First-principles data

transition-state theory on PBE0-D3(BJ) on r2SCAN+rVV10 geometries predicts that one H2O molecule in compacted SiO$_{2}$ glass (remark: not checked against measurements; the glass is a bond-switching model; may hold only below about 10^5 Pa; uncertain by an order of magnitude or more; a real film may be far more permeable; in some cells a lower path may be missing) has a log10 of the permeation coefficient in mol/(m·s·Pa) (low-pressure limit, 25 °C, median of 5 cells) of -30.6.